Relaxed structures from a DFT study of these cases:
- bis(hexafluoroacetylacetonato)copper adsorbed on a full inhibitor layer of (dimethylamino)trimethylsilane (bound by SiMe3(NMe2) + H* → SiC3H9* + C2H7N; 2.8 per nm²) on amorphous SiO2 with 4.1 OH per nm²
- the reaction O-H* + Cu(hfac)2 → O-Cu(hfac)* + Hhfac (Cu(hfac)2 = bis(hexafluoroacetylacetonato)copper) at a full inhibitor layer of (dimethylamino)trimethylsilane (bound by SiMe3(NMe2) + H* → SiC3H9* + C2H7N; 2.8 per nm²) on amorphous SiO2 with 4.1 OH per nm²
- the reaction O-[C3H9Si]* + Cu(hfac)2 → O-Cu(hfac)* + [C3H9Si]hfac (Cu(hfac)2 = bis(hexafluoroacetylacetonato)copper) at a full inhibitor layer of (dimethylamino)trimethylsilane (bound by SiMe3(NMe2) + H* → SiC3H9* + C2H7N; 2.8 per nm²) on amorphous SiO2 with 4.1 OH per nm²
- bis(hexafluoroacetylacetonato)copper adsorbed on a full inhibitor layer of (dimethylamino)trimethylsilane (bound by SiMe3(NMe2) + H* → SiC3H9* + C2H7N; 2.8 per nm²), less one molecule per cell, on amorphous SiO2 with 4.1 OH per nm²
- the reaction O-H* + Cu(hfac)2 → O-Cu(hfac)* + Hhfac (Cu(hfac)2 = bis(hexafluoroacetylacetonato)copper) at a full inhibitor layer of (dimethylamino)trimethylsilane (bound by SiMe3(NMe2) + H* → SiC3H9* + C2H7N; 2.8 per nm²), less one molecule per cell, on amorphous SiO2 with 4.1 OH per nm²
- the reaction O-[C3H9Si]* + Cu(hfac)2 → O-Cu(hfac)* + [C3H9Si]hfac (Cu(hfac)2 = bis(hexafluoroacetylacetonato)copper) at a full inhibitor layer of (dimethylamino)trimethylsilane (bound by SiMe3(NMe2) + H* → SiC3H9* + C2H7N; 2.8 per nm²), less one molecule per cell, on amorphous SiO2 with 4.1 OH per nm²

They can include metastable forms and reference structures, such as a clean host or a free molecule. Learned potentials proposed many of the starting structures, and made any amorphous part.

A slab (C22CuF12H46O64Si33, net moment 1 μB), relaxed in r2SCAN+rVV10 with the first 34 atoms held:
178
Lattice="12.0481 0 0 -0.1842 12.0409 0 0 0 30" pbc="T T F"
H 6.495 8.504 6
H 1.397 2.37 6.221
H 5.891 4.253 6.189
H 11.44 11.547 6.236
O 0.269 11.591 6.618
O 0.771 2.226 6.933
O 8.161 3.645 7.092
H 10.633 4.226 7.212
Si 6.606 3.958 7.436
Si 6.571 8.685 7.449
Si 0.771 0.764 7.654
O 7.192 10.182 7.744
H 2.94 4.14 7.884
Si 9.444 3.98 8.027
O 5.941 2.668 8.148
O 7.549 7.546 8.092
O 5.076 8.57 8.086
O 2.237 0.405 8.21
O 6.488 5.182 8.481
O 9.145 0.083 8.704
O 11.695 0.874 8.784
O 9.067 5.368 8.81
O 3.884 10.753 8.875
O 9.703 2.679 8.951
Si 7.654 6.183 8.968
Si 7.948 10.878 9.001
Si 3.326 0.06 9.346
Si 10.2 1.178 9.301
Si 4.285 9.267 9.312
O 8.806 9.659 9.647
O 2.968 8.441 9.835
O 6.863 11.426 10.101
O 5.329 9.28 10.562
O 2.308 11.819 10.685
Si 3.012 4.297 9.328
O 3.036 5.894 9.447
O 4.473 1.16 9.662
Si 5.359 2.515 9.659
O 4.374 3.739 9.991
O 1.797 3.609 10.155
O 7.295 6.453 10.515
Si 2.862 7.015 10.565
O 6.546 2.639 10.764
O 10.331 1.093 10.909
Si 9.209 9.486 11.214
O 1.417 6.767 11.257
O 10.68 10.042 11.511
O 11.745 3.245 11.575
O 4.147 7.027 11.572
Si 1.312 3.313 11.677
O 9.018 7.965 11.701
Si 7.107 11.475 11.72
O 9.048 3.174 11.769
Si 10.453 2.352 11.939
Si 7.683 7.077 11.94
Si 4.98 8.394 11.912
Si 7.6 2.461 11.977
Si 1.997 0.293 12.128
O 7.892 0.877 12.08
O 8.193 10.366 12.097
O 1.994 1.927 12.215
O 0.304 11.859 12.375
O 6.423 7.969 12.518
O 1.715 4.573 12.647
Si 1.175 6.116 12.729
Si 11.386 10.656 12.83
O 5.903 11.217 12.778
O 4.003 9.232 12.882
O 7.986 5.955 13.047
O 2.744 11.588 13.228
O 11.708 6.119 13.307
O 10.689 1.849 13.447
O 0.219 9.411 13.373
O 7.062 2.874 13.451
O 1.933 7.201 13.688
Si 3.356 10.265 13.946
O 10.333 11.309 13.902
Si 1.133 8.481 14.34
Si 5.913 11.323 14.423
Si 10.198 0.758 14.537
H 4.837 4.514 14.625
Si 8.305 6.204 14.631
O 9.705 7.023 14.728
H 6.684 7.726 14.704
O 6.073 0.846 14.81
O 8.648 1.149 14.841
Si 7.245 1.951 14.79
H 4.074 2.926 14.784
Si 11.232 6.532 14.828
O 2.281 9.479 14.874
H 1.945 0.652 15.045
O 4.504 10.742 14.953
O 7.097 10.518 15.143
C 4.364 3.826 15.332
O 7.083 7.062 15.277
O 0.093 7.794 15.369
O 8.578 4.873 15.466
H 1.474 2.259 15.577
H 7.903 4.226 15.738
H 3.449 4.302 15.694
O 11.473 5.301 15.82
O 10.954 0.894 15.941
C 1.699 1.248 15.924
O 6.974 2.902 16.077
H 9.683 9.537 16.091
H -0.157 10.2 16.085
H 2.597 1.288 16.543
Si 5.515 3.443 16.74
Si 0.254 0.511 16.833
H 8.78 8.21 16.808
Si 7.422 10.259 16.778
C 8.984 9.276 16.887
H 5.747 8.443 17.01
C 0.205 10.707 16.979
H 6.218 5.824 17.071
H 1.242 10.405 17.138
H 1.556 3.697 17.182
H 8.76 0.357 17.369
H 4.715 1.189 17.413
H 10.231 2.981 17.36
H 7.012 0.526 17.548
Si 11.56 5.091 17.461
C 5.978 9.369 17.54
H 5.08 9.99 17.544
H 1.946 5.378 17.568
C 5.926 4.984 17.703
C 7.664 11.879 17.669
C 1.267 4.549 17.797
H 9.474 9.463 17.844
H 11.661 10.334 17.817
C 4.86 2.153 17.905
H 9.28 4.36 17.906
C 10.256 3.875 17.985
H -0.111 7.49 18.048
H 10.23 7.065 18.145
F 2.652 8.567 18.153
H 3.896 2.476 18.311
H 5.028 5.283 18.259
C 11.241 6.701 18.34
H 6.732 4.786 18.416
C 0.088 1.172 18.563
H 6.207 9.107 18.578
H 0.23 2.246 18.652
H 7.744 11.658 18.739
H 5.538 2.01 18.75
H 1.418 4.268 18.84
H 11.157 0.922 18.982
H 10.405 3.563 19.021
H 0.845 0.683 19.184
H 11.327 6.549 19.42
C 2.656 8.748 19.486
F 3.412 9.807 19.764
F 1.4 9.019 19.869
F 8.036 2.178 20.042
O 4.456 7.381 20.115
C 3.201 7.472 20.147
F 9.142 8.627 20.242
C 2.288 6.542 20.637
H 1.237 6.778 20.63
Cu 5.458 5.87 20.711
O 6.975 7.025 20.838
O 6.491 4.288 20.976
F 1.824 3.099 21.055
C 7.745 4.26 21.1
O 3.892 4.844 21.116
C 2.716 5.295 21.08
C 8.151 6.643 21.073
C 8.301 2.829 21.183
C 8.624 5.337 21.17
H 9.675 5.158 21.329
C 9.118 7.817 21.304
F 9.626 2.803 21.378
F 0.41 4.706 21.384
C 1.672 4.299 21.616
F 10.373 7.412 21.551
F 7.722 2.164 22.187
F 8.704 8.528 22.36
F 1.822 4.166 22.94

A slab (C22CuF12H46O64Si33, net moment 1 μB), relaxed in r2SCAN+rVV10 with the first 34 atoms held:
178
Lattice="12.0481 0 0 -0.1842 12.0409 0 0 0 30" pbc="T T F"
H 6.495 8.504 6
H 1.397 2.37 6.221
H 5.891 4.253 6.189
H 11.44 11.547 6.236
O 0.269 11.591 6.618
O 0.771 2.226 6.933
O 8.161 3.645 7.092
H 10.633 4.226 7.212
Si 6.606 3.958 7.436
Si 6.571 8.685 7.449
Si 0.771 0.764 7.654
O 7.192 10.182 7.744
H 2.94 4.14 7.884
Si 9.444 3.98 8.027
O 5.941 2.668 8.148
O 7.549 7.546 8.092
O 5.076 8.57 8.086
O 2.237 0.405 8.21
O 6.488 5.182 8.481
O 9.145 0.083 8.704
O 11.695 0.874 8.784
O 9.067 5.368 8.81
O 3.884 10.753 8.875
O 9.703 2.679 8.951
Si 7.654 6.183 8.968
Si 7.948 10.878 9.001
Si 3.326 0.06 9.346
Si 10.2 1.178 9.301
Si 4.285 9.267 9.312
O 8.806 9.659 9.647
O 2.968 8.441 9.835
O 6.863 11.426 10.101
O 5.329 9.28 10.562
O 2.308 11.819 10.685
Si 3.007 4.297 9.329
O 3.022 5.894 9.455
O 4.472 1.161 9.662
Si 5.357 2.517 9.657
O 4.372 3.741 9.991
O 1.794 3.601 10.152
O 7.296 6.458 10.514
Si 2.854 7.018 10.571
O 6.549 2.644 10.755
O 10.336 1.098 10.91
Si 9.207 9.491 11.216
O 1.412 6.769 11.275
O 10.679 10.045 11.512
O 11.751 3.248 11.59
O 4.142 7.029 11.575
Si 1.319 3.312 11.678
O 9.018 7.971 11.705
Si 7.106 11.484 11.716
O 9.052 3.179 11.766
Si 10.455 2.354 11.943
Si 7.688 7.077 11.941
Si 4.981 8.393 11.912
Si 7.602 2.469 11.969
Si 1.998 0.292 12.129
O 7.895 0.884 12.076
O 8.187 10.37 12.097
O 2 1.925 12.214
O 0.303 11.86 12.376
O 6.42 7.955 12.526
O 1.742 4.57 12.643
Si 1.19 6.108 12.749
Si 11.384 10.658 12.832
O 5.887 11.239 12.757
O 4.009 9.239 12.881
O 8.014 5.949 13.033
O 2.74 11.594 13.236
O 7.053 2.889 13.436
O 11.741 6.075 13.367
O 0.222 9.415 13.377
O 10.68 1.849 13.453
O 1.944 7.207 13.695
Si 3.358 10.269 13.946
O 10.323 11.311 13.893
Si 1.139 8.485 14.343
Si 5.901 11.351 14.399
Si 10.175 0.756 14.535
Si 8.352 6.139 14.62
H 4.112 3.131 14.707
H 4.871 4.728 14.685
H 6.668 7.579 14.723
O 6.045 0.873 14.788
O 8.624 1.154 14.83
Si 7.228 1.967 14.775
O 9.734 6.983 14.753
Si 11.269 6.514 14.884
O 2.291 9.48 14.875
H 1.847 0.918 14.988
O 4.511 10.749 14.95
O 7.109 10.566 15.1
C 4.391 3.986 15.328
O 7.119 6.955 15.303
O 8.655 4.774 15.387
O 0.106 7.808 15.383
H 1.297 2.465 15.629
H 7.967 4.177 15.732
H 3.468 4.426 15.715
C 1.601 1.452 15.908
O 11.523 5.327 15.923
O 10.906 0.865 15.953
O 6.958 2.912 16.067
H 0.034 10.257 16.077
H 9.818 10.015 16.221
H 9.062 8.447 16.437
H 2.518 1.518 16.493
Si 5.512 3.486 16.721
Si 7.44 10.289 16.721
Si 0.239 0.584 16.83
H 5.841 8.376 16.829
C 9.086 9.466 16.814
C 0.338 10.793 16.974
H 4.578 1.238 17.226
H 6.392 5.767 17.226
H 1.39 10.569 17.16
H 8.559 0.461 17.414
H 10.223 3.043 17.426
C 6.063 9.255 17.434
H 6.799 0.45 17.563
H 1.523 3.777 17.562
Si 11.51 5.177 17.583
H 5.144 9.834 17.555
C 7.514 11.886 17.682
C 4.767 2.156 17.787
C 5.966 4.938 17.794
H 1.887 5.492 17.777
H 9.438 9.445 17.848
H 11.802 10.382 17.801
H 9.224 4.404 17.928
C 10.204 3.939 18.049
C 1.2 4.692 18.064
H 10.037 7.08 18.127
H 11.718 7.62 18.053
H 3.815 2.507 18.198
H 5.049 5.307 18.269
C 11.066 6.805 18.37
H 6.371 8.898 18.419
F 2.482 7.987 18.459
C 0.018 1.198 18.569
H 5.426 1.91 18.623
H 6.682 4.646 18.569
H 0.135 2.27 18.701
H 7.602 11.636 18.745
H 11.08 0.914 18.949
H 10.305 3.635 19.092
H 1.303 4.542 19.142
H 0.763 0.7 19.195
H 11.131 6.72 19.459
C 2.603 8.27 19.764
F 2.608 9.604 19.896
F 8.587 2.04 20.212
O 3.837 6.364 20.336
C 3.888 7.622 20.309
F 8.32 8.638 20.348
F 1.53 7.793 20.398
F 3.201 0.604 20.506
H 4.847 9.51 20.597
C 4.953 8.441 20.667
Cu 5.284 5.221 20.851
F 1.923 2.29 20.981
O 3.998 3.807 20.952
C 6.184 7.892 21.012
O 6.764 4.042 21.141
O 6.493 6.675 21.111
C 4.266 2.608 21.212
F 7.016 10.128 21.227
C 3.047 1.671 21.312
C 6.673 2.8 21.337
C 7.372 8.834 21.273
C 5.518 2.032 21.419
C 8.036 2.096 21.434
H 5.59 0.973 21.612
F 7.927 0.842 21.893
F 8.864 2.764 22.237
F 7.902 8.593 22.474
F 2.927 1.211 22.569

A slab (C22CuF12H46O64Si33, net moment 1 μB), relaxed in r2SCAN+rVV10 with the first 34 atoms held:
178
Lattice="12.0481 0 0 -0.1842 12.0409 0 0 0 30" pbc="T T F"
H 6.495 8.504 6
H 1.397 2.37 6.221
H 5.891 4.253 6.189
H 11.44 11.547 6.236
O 0.269 11.591 6.618
O 0.771 2.226 6.933
O 8.161 3.645 7.092
H 10.633 4.226 7.212
Si 6.606 3.958 7.436
Si 6.571 8.685 7.449
Si 0.771 0.764 7.654
O 7.192 10.182 7.744
H 2.94 4.14 7.884
Si 9.444 3.98 8.027
O 5.941 2.668 8.148
O 7.549 7.546 8.092
O 5.076 8.57 8.086
O 2.237 0.405 8.21
O 6.488 5.182 8.481
O 9.145 0.083 8.704
O 11.695 0.874 8.784
O 9.067 5.368 8.81
O 3.884 10.753 8.875
O 9.703 2.679 8.951
Si 7.654 6.183 8.968
Si 7.948 10.878 9.001
Si 3.326 0.06 9.346
Si 10.2 1.178 9.301
Si 4.285 9.267 9.312
O 8.806 9.659 9.647
O 2.968 8.441 9.835
O 6.863 11.426 10.101
O 5.329 9.28 10.562
O 2.308 11.819 10.685
Si 3.011 4.297 9.329
O 3.029 5.895 9.449
O 4.473 1.161 9.663
Si 5.36 2.516 9.66
O 4.375 3.741 9.993
O 1.796 3.606 10.154
O 7.295 6.457 10.514
Si 2.861 7.017 10.567
O 6.547 2.64 10.765
O 10.33 1.092 10.91
Si 9.211 9.485 11.214
O 1.416 6.775 11.264
O 10.682 10.046 11.505
O 11.745 3.244 11.577
O 4.149 7.025 11.571
Si 1.312 3.313 11.677
O 9.022 7.964 11.702
Si 7.107 11.472 11.721
O 9.047 3.171 11.776
Si 10.453 2.349 11.941
Si 7.685 7.077 11.94
Si 4.98 8.393 11.912
Si 7.599 2.459 11.981
Si 2.001 0.295 12.129
O 7.89 0.874 12.081
O 8.195 10.364 12.097
O 1.998 1.929 12.217
O 0.306 11.863 12.375
O 6.423 7.967 12.521
O 1.714 4.575 12.646
Si 1.174 6.118 12.733
Si 11.39 10.656 12.826
O 5.905 11.21 12.779
O 3.999 9.228 12.88
O 7.99 5.95 13.041
O 2.749 11.589 13.227
O 11.707 6.121 13.308
O 10.693 1.843 13.448
O 0.231 9.411 13.356
O 7.056 2.868 13.454
O 1.933 7.199 13.696
Si 3.357 10.263 13.946
O 10.337 11.301 13.901
Si 1.133 8.485 14.336
Si 5.918 11.313 14.425
Si 10.201 0.751 14.537
Si 8.309 6.177 14.629
H 4.829 4.54 14.668
O 9.7 7.011 14.732
H 6.67 7.677 14.724
O 6.078 0.835 14.815
O 8.651 1.143 14.838
Si 7.246 1.944 14.792
H 4.112 2.927 14.779
Si 11.233 6.539 14.829
O 2.279 9.483 14.876
O 4.508 10.733 14.953
H 1.995 0.567 15.116
O 7.102 10.506 15.146
O 7.076 7.01 15.289
C 4.371 3.82 15.353
O 8.599 4.834 15.44
O 0.08 7.813 15.362
H 1.489 2.193 15.552
H 7.922 4.2 15.741
H 3.44 4.258 15.72
O 11.497 5.319 15.829
O 10.957 0.884 15.941
C 1.711 1.202 15.957
O 6.981 2.89 16.085
H 9.663 9.432 16.127
H 11.87 10.175 16.125
H 2.586 1.285 16.605
Si 5.525 3.429 16.757
Si 7.414 10.246 16.783
Si 0.242 0.493 16.853
H 8.706 8.155 16.872
C 8.946 9.215 16.921
H 5.7 8.466 17.015
C 0.173 10.688 17.02
H 6.26 5.797 17.11
H 1.544 3.644 17.152
H 1.204 10.377 17.2
H 8.806 0.315 17.359
H 4.722 1.171 17.417
H 10.2 3.066 17.405
H 7.064 0.533 17.537
Si 11.613 5.12 17.47
H 2.009 5.305 17.541
C 5.946 9.391 17.542
H 5.06 10.029 17.536
C 5.948 4.958 17.734
C 7.697 11.864 17.666
C 1.301 4.504 17.776
C 4.874 2.131 17.917
H 9.431 9.415 17.878
H 11.611 10.328 17.852
C 10.266 3.963 18.024
H 9.309 4.485 17.954
H 10.424 7.205 18.109
H 0.115 7.475 18.07
H 3.913 2.453 18.333
H 5.051 5.266 18.286
C 11.391 6.752 18.34
F 2.731 8.604 18.253
H 6.741 4.736 18.453
C 0.049 1.178 18.572
H 0.185 2.255 18.645
H 6.165 9.131 18.582
H 7.772 11.65 18.737
H 5.558 1.979 18.756
H 1.455 4.21 18.815
H 11.112 0.931 18.976
H 10.418 3.652 19.06
H 0.797 0.704 19.215
H 11.427 6.598 19.422
C 2.757 8.746 19.59
F 3.514 9.799 19.885
F 1.507 9.002 19.999
F 8.148 2.156 20.082
O 4.57 7.385 20.213
C 3.314 7.453 20.211
F 9.269 8.612 20.291
C 2.404 6.488 20.638
H 1.35 6.709 20.615
Cu 5.582 5.856 20.748
O 7.102 7.007 20.867
F 1.996 3.022 20.991
O 6.618 4.274 21.01
C 7.871 4.243 21.139
O 4.024 4.8 21.092
C 2.841 5.235 21.051
C 8.277 6.626 21.116
C 8.427 2.811 21.217
C 8.749 5.321 21.22
F 0.542 4.599 21.293
F 9.754 2.786 21.396
H 9.799 5.141 21.385
C 9.245 7.799 21.351
C 1.805 4.215 21.555
F 10.499 7.39 21.593
F 7.859 2.15 22.23
F 8.836 8.508 22.41
F 1.921 4.075 22.881

A slab (C12H44O60Si33), relaxed in r2SCAN+rVV10 with the first 34 atoms held:
149
Lattice="12.0481 0 0 -0.1842 12.0409 0 0 0 27.5" pbc="T T F"
H 6.495 8.504 6
H 1.397 2.37 6.221
H 5.891 4.253 6.189
H 11.44 11.547 6.235
O 0.269 11.591 6.618
O 0.771 2.226 6.933
O 8.161 3.645 7.092
H 10.633 4.226 7.212
Si 6.606 3.958 7.436
Si 6.571 8.685 7.449
Si 0.771 0.764 7.654
O 7.192 10.182 7.743
H 2.94 4.14 7.884
Si 9.444 3.98 8.027
O 5.941 2.668 8.148
O 7.549 7.546 8.092
O 5.076 8.57 8.086
O 2.237 0.405 8.21
O 6.488 5.182 8.481
O 9.145 0.083 8.704
O 11.695 0.874 8.784
O 9.067 5.368 8.81
O 3.884 10.753 8.875
O 9.703 2.679 8.951
Si 7.654 6.183 8.968
Si 7.948 10.878 9
Si 3.326 0.06 9.347
Si 10.2 1.178 9.301
Si 4.285 9.267 9.312
O 8.806 9.659 9.647
O 2.968 8.441 9.835
O 6.863 11.426 10.101
O 5.329 9.28 10.562
O 2.308 11.819 10.685
Si 3.01 4.298 9.329
O 3.023 5.895 9.456
O 4.471 1.162 9.663
Si 5.358 2.517 9.659
O 4.375 3.743 9.99
O 1.797 3.605 10.154
O 7.298 6.455 10.515
Si 2.855 7.019 10.572
O 6.542 2.639 10.766
O 10.332 1.095 10.909
Si 9.212 9.488 11.213
O 1.412 6.775 11.274
O 10.681 10.05 11.509
O 11.746 3.252 11.573
O 4.143 7.03 11.576
Si 1.313 3.316 11.677
O 9.022 7.968 11.702
Si 7.11 11.474 11.719
O 9.046 3.175 11.765
Si 10.454 2.357 11.935
Si 7.688 7.078 11.941
Si 4.98 8.395 11.914
Si 7.6 2.462 11.977
Si 2 0.297 12.125
O 7.89 0.876 12.081
O 8.199 10.368 12.098
O 1.994 1.93 12.217
O 0.306 11.864 12.376
O 6.422 7.964 12.521
O 1.72 4.576 12.647
Si 1.175 6.116 12.746
Si 11.388 10.661 12.83
O 5.91 11.205 12.778
O 4.004 9.232 12.888
O 8.002 5.957 13.044
O 2.75 11.593 13.22
O 11.717 6.103 13.346
O 10.692 1.856 13.443
O 0.221 9.412 13.366
O 7.069 2.872 13.453
O 1.934 7.207 13.699
Si 3.352 10.272 13.945
O 10.344 11.313 13.91
Si 1.13 8.489 14.342
Si 5.917 11.314 14.421
Si 10.213 0.768 14.539
Si 8.315 6.182 14.634
H 4.12 3.014 14.733
H 4.881 4.608 14.666
H 6.648 7.646 14.694
O 6.092 0.837 14.805
O 8.662 1.147 14.85
Si 7.257 1.948 14.791
O 9.707 7.014 14.755
H 1.682 0.802 14.885
Si 11.239 6.533 14.865
O 2.273 9.496 14.877
O 4.502 10.75 14.95
O 7.086 10.497 15.16
C 4.397 3.887 15.33
O 7.071 7.009 15.281
O 8.603 4.837 15.442
O 0.091 7.813 15.376
H 7.923 4.208 15.743
H 3.473 4.344 15.696
O 10.989 0.92 15.933
C 1.768 1.018 15.95
O 11.494 5.333 15.888
H 1.914 2.096 16.041
O 6.98 2.889 16.081
H 11.731 10.137 16.086
H 2.672 0.521 16.308
H 9.568 9.284 16.273
Si 5.517 3.429 16.743
Si 0.245 0.429 16.837
Si 7.337 10.239 16.805
H 8.498 8.082 16.986
H 5.546 8.542 17.005
C 8.799 9.127 17.03
C 0.021 10.622 17.001
H 4.696 1.141 17.223
H 6.324 5.729 17.2
H 1.009 10.224 17.246
H 1.559 3.707 17.344
H 8.821 0.251 17.369
H 10.277 3.024 17.417
H 7.091 0.566 17.498
Si 11.577 5.141 17.536
C 5.812 9.459 17.536
H 4.949 10.126 17.514
H 1.964 5.403 17.617
C 7.681 11.858 17.666
C 4.805 2.067 17.791
C 5.949 4.895 17.795
H 11.379 10.319 17.79
H 9.292 4.393 17.924
C 1.278 4.601 17.903
C 10.269 3.921 18.04
H 9.244 9.317 18.009
H -0.057 7.528 18.092
H 3.814 2.357 18.152
H 10.273 7.146 18.185
H 5.059 5.241 18.329
C 11.273 6.764 18.396
H 6.702 4.632 18.543
C 0.122 1.133 18.553
H 0.277 2.208 18.603
H 6.008 9.191 18.578
H 5.432 1.866 18.662
H 7.72 11.668 18.744
H 11.196 0.909 18.997
H 1.429 4.397 18.966
H 10.38 3.618 19.084
H 0.884 0.654 19.175
H 11.354 6.631 19.479

A slab (C12H44O60Si33), relaxed in r2SCAN+rVV10 with the first 34 atoms held:
149
Lattice="12.0481 0 0 -0.1842 12.0409 0 0 0 27.5" pbc="T T F"
H 6.495 8.504 6
H 1.397 2.37 6.221
H 5.891 4.253 6.189
H 11.44 11.547 6.235
O 0.269 11.591 6.618
O 0.771 2.226 6.933
O 8.161 3.645 7.092
H 10.633 4.226 7.212
Si 6.606 3.958 7.436
Si 6.571 8.685 7.449
Si 0.771 0.764 7.654
O 7.192 10.182 7.743
H 2.94 4.14 7.884
Si 9.444 3.98 8.027
O 5.941 2.668 8.148
O 7.549 7.546 8.092
O 5.076 8.57 8.086
O 2.237 0.405 8.21
O 6.488 5.182 8.481
O 9.145 0.083 8.704
O 11.695 0.874 8.784
O 9.067 5.368 8.81
O 3.884 10.753 8.875
O 9.703 2.679 8.951
Si 7.654 6.183 8.968
Si 7.948 10.878 9
Si 3.326 0.06 9.347
Si 10.2 1.178 9.301
Si 4.285 9.267 9.312
O 8.806 9.659 9.647
O 2.968 8.441 9.835
O 6.863 11.426 10.101
O 5.329 9.28 10.562
O 2.308 11.819 10.685
Si 3.022 4.301 9.329
O 3.042 5.896 9.459
O 4.474 1.16 9.664
Si 5.363 2.512 9.657
O 4.384 3.739 9.994
O 1.806 3.605 10.147
O 7.317 6.464 10.519
Si 2.862 7.021 10.574
O 6.571 2.634 10.743
O 10.333 1.078 10.904
Si 9.204 9.486 11.218
O 1.414 6.771 11.265
O 10.669 10.061 11.51
O 11.759 3.243 11.559
O 4.138 7.04 11.588
Si 1.33 3.318 11.671
O 9.03 7.969 11.722
Si 7.105 11.474 11.719
O 9.071 3.161 11.818
Si 10.488 2.324 11.926
Si 4.984 8.402 11.925
Si 7.598 2.444 11.973
Si 7.684 7.091 11.959
Si 1.991 0.298 12.124
O 7.917 0.87 12.067
O 8.18 10.358 12.099
O 2.002 1.931 12.212
O 0.288 11.882 12.358
O 6.424 7.969 12.515
O 1.739 4.576 12.637
Si 1.191 6.116 12.739
Si 11.377 10.678 12.826
O 5.897 11.253 12.775
O 4.007 9.252 12.89
O 7.996 5.949 13.035
O 2.721 11.595 13.229
O 11.735 6.075 13.346
O 10.726 1.844 13.436
O 7.034 2.874 13.425
O 0.225 9.44 13.362
H 9.381 3.833 13.636
O 1.926 7.222 13.692
O 10.326 11.325 13.904
Si 3.35 10.283 13.952
Si 1.122 8.504 14.335
Si 5.911 11.361 14.421
Si 10.209 0.779 14.543
O 9.274 4.189 14.526
Si 8.587 5.662 14.516
O 6.115 0.878 14.819
O 8.669 1.202 14.843
Si 7.265 2.017 14.809
H 4.039 2.785 14.798
H 4.607 4.458 14.865
Si 11.319 6.463 14.894
O 9.733 6.761 14.875
O 2.271 9.499 14.884
O 4.489 10.804 14.945
O 7.073 10.531 15.15
H 1.836 0.295 15.236
O 0.063 7.827 15.352
C 4.22 3.631 15.466
O 7.451 5.72 15.661
O 11.001 0.924 15.923
H 3.257 3.946 15.876
O 11.758 5.302 15.905
H 7.231 4.821 15.953
O 6.931 2.96 16.084
H 11.462 10.053 16.138
C 1.753 0.71 16.242
H 1.922 1.786 16.158
H 9.372 8.938 16.32
H 8.043 7.837 16.687
H 2.563 0.28 16.835
Si 5.422 3.199 16.82
Si 7.278 10.183 16.777
C 8.489 8.799 16.943
Si 0.091 0.301 16.958
H 5.222 8.82 16.99
C 11.725 10.505 17.094
H 4.841 0.806 17.151
H 10.197 3.08 17.242
H 8.916 11.983 17.312
H 0.592 10.022 17.445
H 7.456 0.527 17.515
Si 11.644 5.077 17.548
H 5.748 5.579 17.523
C 5.657 9.661 17.536
H 1.483 3.447 17.558
H 9.262 4.534 17.583
H 4.913 10.459 17.564
C 7.919 11.701 17.652
C 4.92 1.691 17.783
H 10.927 10.252 17.795
C 10.17 3.985 17.852
H 2.02 5.097 17.884
C 5.642 4.611 18.013
H 10.506 7.229 17.994
H 8.817 8.748 17.986
C 1.232 4.367 18.088
H 3.94 1.869 18.235
H 0.198 7.389 18.219
C 11.395 6.725 18.38
C 11.884 1.034 18.648
H 5.623 1.482 18.593
H 6.517 4.455 18.649
H 5.839 9.334 18.564
H -0.014 2.11 18.687
H 4.766 4.659 18.667
H 7.975 11.499 18.726
H 10.082 3.694 18.901
H 10.874 0.822 19.007
H 1.248 4.154 19.16
H 0.539 0.569 19.345
H 11.262 6.596 19.457
